Computed values

[r²SCAN ΔSCF on r²SCAN+rVV10 geometries] low-cristobalite SiO2 (101) facet terminated by single silanols at 4.9/nm², Co atom (in a molecule with no bond to the surface; bonded to 5 C and Co; one of 2 alike) of intact adsorbed dicobalt hexacarbonyl tert-butylacetylene, adsorbate coverage of 0.61 per nm² (remark: its lab check passed, but had no case like this; its calibration, in a metal, may not carry over; less sure for a transition metal in a compound): core-level Co 2p3/2 binding energy (from the vacuum level of the adsorbate-free surface, calibrated to one measured line) = 786.53 eV
[r²SCAN ΔSCF on r²SCAN+rVV10 geometries] bare Co(0001), surface Co atom (bonded to 9 Co, and to Hf of the adsorbate; 0.2 Å below the adsorbate-free surface's top heavy atom) beside intact adsorbed HfBr4, coverage 1.19 per nm² (remark: its lab check passed, but had no case like this; its calibration, in a metal, may not carry over; about the mean of a spin-split line): core-level Co 2p3/2 binding energy (from the Fermi level, calibrated to one measured line) = 778.54 eV
[RPBE ΔSCF on r²SCAN+rVV10 geometries] bare Rh(111), Co atom (bonded to H, 4 C and Co, and to Rh of the surface) of intact adsorbed dicobalt hexacarbonyl tert-butylacetylene, coverage 1.01 per nm² (remark: its lab check passed, but had no case like this; partly dissociated, with a bond stretched by over 18%; its calibration, in a metal, may not carry over; at best metastable, as a reacted form is lower; less sure for a transition metal in a compound): core-level Co 2p3/2 binding energy (from the Fermi level, calibrated to one measured line) = 778.87 eV